Calculated properties

monoclinic Zr4Ta2C5(010) slab (C2/m, No. 12), 9.7-Å-thick slab | r2SCAN+D3(BJ)-ATM | average DOS within approximately ±0.2 eV of the Fermi level 0.569 states/eV per atom
tetragonal MnNi2Cu(100) slab (I4/mmm, No. 139), 7.2-Å-thick slab | DFT (PBEsol) | average DOS within approximately ±0.2 eV of the Fermi level 0.865 states/eV per atom | spin polarization ratio near the Fermi energy 3.53 % | maximum site-projected spin moment 3.747 Bohr magnetons
tetragonal Ta3Nb4 (I4/mmm, No. 139) | r2SCAN meta-GGA | average DOS within approximately ±0.2 eV of the Fermi level 1.373 states/eV per atom
SrPdNiGa5 (Imm2) | DFT (PBEsol) | average DOS within approximately ±0.2 eV of the Fermi level 0.297 states/eV per atom